Computed values

## Ge2 Pd2 Pt1 (space group Cmc2_1), (010) surface plane, 6.8 Å film
rev-vdW-DF2 results
work function φ: 4.66 eV

## Au1 Ga2, (111)-oriented film, about 10 Å thick, with Zn for the outermost Ga
GGA-PBEsol results
remark: doubtful
work function φ: 4.21 eV

## HfCo6Zn5, (010) film, about 12 Å thick ({110} on the underlying cubic axes), with Li for the outermost Zn
r²SCAN results
remark: doubtful: the run may have ended in a false, metastable or unconverged electronic or spin state
work function φ: 3.29 eV

## TaMoS2Se2 (space group P2/m), sheet, 2 layers
DFT-LDA results
work function φ: 5.78 eV